Q: What does LAK with a full core hole on r2SCAN geometries give for an O atom (of a hydroxyl; neighbours In at 2.19 Å (which has 5 O), In at 2.48 Å (6 O), In at 2.56 Å (6 O); H at 0.969 Å; 0.97 Å from the defect) at interstitial H (charge +1; as a hydroxyl; nearest metals Zn at 2.3 Å, Zn at 2.5 Å, In at 2.6 Å, Zn at 2.9 Å and In at 2.9 Å) in amorphous indium-zinc oxide (1:1 In:Zn) (broadening of 1 eV, energy axis shifted so the ZnO peak matches experiment) (remark: such values missed their lab check; a learned potential made the glass)?
A: The onset of the O K-edge absorption (where the cross-section reaches 0.25 Mb) is 532.73 eV, the centroid of the O K-edge absorption (over 528 to 548 eV) is 538.74 eV, the peak energy of the O K-edge absorption (1st of 3 peaks) is 535.0 eV, the peak energy of the O K-edge absorption (2nd of 3 peaks) is 538.7 eV and the peak energy of the O K-edge absorption (3rd of 3 peaks) is 543.8 eV.

Q: What does DFT (PBEsol) give for C diffusion along the coincidence interface of Rh(111) with O-terminated α-quartz SiO2(0001) (13:4 coincidence cell, rotation angle 13.9°, SiO2 strained by -1.5% and -1.5%) (remark: the same calculation in r2SCAN missed its lab check; an idealized interface)?
A: The migration barrier of the interstitial C (along [-101]) is 1.24 eV and the migration barrier of the interstitial C (along [1-21]) is 1.24 eV.

Task: estimate the HSE06 ΔSCF on r2SCAN+rVV10 geometries result for an O atom (bonded to H and C, and to Si of the surface) of intact adsorbed iPrOH on bare Si(100), with buckled dimers (p(2×2)) (coverage 0.85 per nm²) (remark: not checked against measurements).
Answer: core-level O 1s binding-energy shift (relative to O bonded to H and C in gaseous iPrOH) 1.23 eV

Q: What does TASK give for near-interfacial H_i defect in an a-Al2O3/a-SiO2 stack (1.5 Å deep in the amorphous SiO2 measured from interface #2, number of bonds: 1 to O for charge +1 e, 1 to Al for charge -1 e) (remark: one site in one model; its depth differs with its charge; the same calculation in HSE06 missed its lab check)?
A: The effective correlation energy U (charge 0) is -4.23 eV.

Task: estimate the transition-state theory on optB88-vdW//r2SCAN+rVV10 result for tetrakis(tert-butoxo)hafnium adsorbed on a full inhibitor layer of pyridine (bound by pyridine → C5H4N* + ½ H2; 4.7 per nm²) on clean (110) surface of tungsten (at a gas pressure of 10 Pa, in a 1.48 nm² simulation cell) (remark: not checked against measurements; with estimated vibrations).
Answer: log10 of the equilibrium fractional coverage by the intact molecule, ignoring reactions (250 °C) -6.0

Q: What does PBEsol on HSE06 geometries give for substitutional P on the N site in wurtzite GaN [No. 186] (charge +1, spin 1/2, about C1 symmetry, nucleus: Ga with 3 N at 1.90 to 1.92 Å and 1 P at 2.29 Å, 2.29 Å from the atom with the most spin)?
A: The quadrupole coupling eQVzz/h of ⁶⁹Ga is 28.7 MHz and the net spin on the atom (in its Voronoi cell) is 0.033 electrons.

Task: estimate the HSE06 hybrid DFT result for O_i in a-InGaZnO4 (quench rate 3 K/ps) (where, in charge state 0, a peroxide bond joins an O bound to Zn (2.05 Å) and In (2.24, 2.26 Å) with an O bound to In (2.13, 2.17 Å), EF at the conduction band bottom, referenced to half the energy of O2) (remark: a learned potential made the glass; not checked against measurements, and a related check on crystals missed; one site in one model).
Answer: formation energy (charge 0) 1.02 eV

Task: estimate the r2SCAN with half a core hole result for an O atom (of a hydroxyl; neighbours Zn at 1.94 Å (which has 4 O), In at 2.13 Å (6 O), In at 2.31 Å (5 O); H at 1.046 Å; 1.05 Å from the defect) at interstitial H (charge +1; as a hydroxyl; nearest metals Zn at 2.3 Å, Zn at 2.4 Å, In at 2.6 Å, In at 2.6 Å and In at 2.8 Å) in amorphous 3:1:2 indium-gallium-zinc oxide (broadening of 1 eV, energy axis shifted so the ZnO peak matches experiment) (remark: not checked against measurements; a learned potential made the glass).
Answer: peak cross-section of the O K-edge absorption (1st of 2 peaks) 0.67 Mb and peak cross-section of the O K-edge absorption (2nd of 2 peaks) 1.46 Mb

Task: estimate the rev-vdW-DF2//r2SCAN+rVV10 result for HfI4 adsorbed on amorphous Al2O3 film surface with an areal OH density of 7.2/nm² (1.11 nm² supercell) (remark: not checked against measurements; includes a surface proton's move; one patch of a glass that a learned potential made; the slab has a lower form).
Answer: molecular adsorption energy (negative if bound) -1.97 eV

Task: estimate the rev-vdW-DF2 result for Ni(tmeda)Cl2 adsorbed on Al/Ni-terminated NiAl(110) precovered with 12.2 Al per nm² (1.64 nm² cell, tmeda: tetramethylethylenediamine) (remark: this method missed its lab check on clean surfaces; an adsorbed state may be short-lived; it may split as it lands).
Answer: adsorption energy (negative if bound) -2.01 eV and change in adsorption energy from the clean surface (positive if weaker) -0.39 eV

Task: estimate the PBE0-D3(BJ)/SMD//B3LYP-D4 with no outer waters result for the aqueous conversion of [Cd(NO3)(H2O)5]⁺ (distorted pentagonal bipyramidal, singlet, ligand bound by 2 O) to [Cd(NO3)(H2O)5]⁺ (octahedral, singlet, ligand bound by 1 O) (ligand, in any protonation state: nitrate) (remark: not checked against measurements).
Answer: standard Gibbs energy change at 25 °C 3.5 kJ/mol

Q: What does r2SCAN on r2SCAN+rVV10 geometries give for a C atom (in C4H8O; bonded to 2 H and 2 C; one of 2 alike) of reacted butanal (turned into C5H11O (with CH3 from the slab, on Si)) on amorphous SiO2 with 4.1 Si-CH3 per nm² (coverage 0.69 per nm²) (remark: one small patch, and a learned potential made the glass; other products may be lower)?
A: The Bader charge of C (ground state) is 0.08 e, the Bader charge of C (with the core hole, counting its charge) is -1.09 e and the adsorbate's gain of Bader electrons with the core hole (which overstates the charge transfer) is 0.21.

Task: estimate the LAK on r2SCAN geometries result for an O atom (of a hydroxyl; neighbours Zn at 1.99 Å (which has 4 O), In at 2.26 Å (6 O), In at 2.47 Å (4 O); H at 0.969 Å; 0.97 Å from the defect) at interstitial H (charge -1; as a hydroxyl; nearest metals Zn at 2.2 Å, In at 2.5 Å, In at 2.6 Å, Ga at 2.7 Å and Zn at 2.7 Å) in amorphous 2:2:1 indium-gallium-zinc oxide (remark: such values missed their lab check; a learned potential made the glass; metals trap two of the electrons, and in HSE06 such forms are almost never as stable as charge +1; includes a lasting rearrangement of the glass).
Answer: quadrupole coupling C_Q of ¹⁷O -6.67 MHz and field-gradient asymmetry η 0.47

Task: estimate the PBEsol ΔSCF on HSE06 geometries result for an added F atom (bonded to 1 Si at 1.61 Å; 0.3 Å into the Si from the interface) at an O vacancy with added 2 F (charge 0; 0.4 Å into the amorphous SiO2 from the interface) in a stack of Si(001) with an overlayer of SiO2 (model 2) (remark: atoms' shifts narrowly missed their lab check; one small model of the interface).
Answer: core-level F 1s binding energy (from the valence band maximum of Si, calibrated to one measured line) 685.31 eV

Task: estimate the ωB97X-D3(BJ) result for the reactant complex of the gas-phase ligand exchange Si(CH3)3(N(CH3)2) + AlH3 → SiH(CH3)3 + AlH2(N(CH3)2) (singlet).
Answer: entropy at 298 K and 1 bar relative to the separated reactants -170.9 J/(mol K) and total Hirshfeld charge on the first reactant's atoms 0.32 e

Task: estimate the scalar-relativistic r2SCAN result for an isolated pair of neutral Rb and Sn atoms (lowest electronic state found).
Answer: highest occupied orbital energy (0.3 Å apart) -3.47 eV, highest occupied orbital energy (0.35 Å apart) -3.50 eV, highest occupied orbital energy (0.4 Å apart) -2.95 eV, highest occupied orbital energy (0.45 Å apart) -4.15 eV, highest occupied orbital energy (0.5 Å apart) -3.84 eV and highest occupied orbital energy (0.6 Å apart) -3.42 eV